compound  case  theory  lowest optical-branch frequency at the BZ center (negative for an imaginary mode) [1/cm]
Cu3Au-type SnPt3  +1% biaxial strain in the (111) plane, other dimensions held  DFT-r2SCAN  78.34